DFT results

| compound | space group | theory | remark | result |
|---|---|---|---|---|
| WMoCo₈Al₂ | No. 156 | r2SCAN | doubtful; without LO-TO splitting | highest optical phonon frequency at Γ 390 1/cm |
| ordered MnGe₀.₅Sn₀.₅ | No. 123 | HSE06 | not the ground state; doubtful: it includes the strain energy of another functional's geometry | ΔE_f 0.51 eV atom⁻¹ |
| CrGaF6 | R-3 | MACE-MPA-0 (machine-learned potential) | without LO-TO splitting | highest optical phonon frequency at Γ 630 1/cm |
| Ru₇Ni | No. 47 | MACE-MPA-0 (machine-learned potential) | - | G_Hill 176.8 GPa; Hill-averaged Young's modulus 441.4 GPa; Poisson's ratio (Hill) 0.248; polycrystalline P-wave velocity 6.733 km/s; polycrystalline transverse sound velocity 3.898 km/s; Debye temperature (elastic) 538.8 K |